{"formula": "beta-selenium dioxide", "case": "point defect H_i, in the growth that favours it most", "xc": "r²SCAN+rVV10 with HSE06 band edges", "remark": "The perfect crystal gains by a distortion that a defect or a carrier set off in another calculation, so it is probably unstable at 0 K, and these numbers are for the undistorted form", "defect formation energy ΔH_D,q (q = +1, E_F = E_V) [eV]": -1.94, "defect formation energy ΔH_D,q (q = 0, E_F = E_V) [eV]": 1.30, "defect formation energy ΔH_D,q (q = -1, E_F = E_V) [eV]": 4.56}
{"formula": "rhombohedral Sn3TeSe8", "sg": "R-3m", "case": "point defect Se_Sn, in the growth that favours it most", "xc": "r²SCAN+rVV10 with HSE06 band edges", "remark": "further charges may be stable", "defect formation energy ΔH_D,q (q = 0, E_F = E_V) [eV]": 0.53}
{"formula": "monoclinic Ba3P2Se8", "sg": "P21/c", "case": "point defect Se_i, in the growth that favours it most", "xc": "r²SCAN+rVV10 with HSE06 band edges", "defect formation energy ΔH_D,q (q = +2, E_F = E_V) [eV]": 0.32, "defect formation energy ΔH_D,q (q = +1, E_F = E_V) [eV]": 0.84, "defect formation energy ΔH_D,q (q = 0, E_F = E_V) [eV]": 1.06, "defect formation energy ΔH_D,q (q = -2, E_F = E_V) [eV]": 4.19}
{"formula": "monoclinic C12H18Br4", "sg": "Cc", "case": "point defect S_Br, site 4a at 0.29 0.46 0.64, in equilibrium with the phases into which the crystal would decompose", "xc": "r²SCAN+rVV10 with HSE06 band edges", "defect formation energy ΔH_D,q (q = +1, E_F = E_V) [eV]": 1.48, "defect formation energy ΔH_D,q (q = 0, E_F = E_V) [eV]": 1.51, "defect formation energy ΔH_D,q (q = -1, E_F = E_V) [eV]": 4.29}